Simulation summary

crystal	system	method	remark	result
Ta(CH$_{3}$O)$_{2}$(NH$_{2}$)* + CH$_{3}$O* formation from Ta(CH$_{3}$O)$_{3}$(NH$_{2}$)* on the (10-11) plane of ε-TaN with a terminating N layer	-	optB88-vdW//rev-vdW-DF2	the same calculation in rev-vdW-DF2 missed its lab check	activation barrier relative to the adsorbed reactant 0.78 eV
3C-SiC	As substitutional on C, charge +1	HSE06 (partly with r²SCAN force constants) + T-matrix	not checked against measurements; the defect's scattering is probably a little low; a charged defect's resonance can depend on the cell's size	frequency of the lowest phonon-scattering resonance, sharp or broad, determined from scattering phase shifts 5.5 THz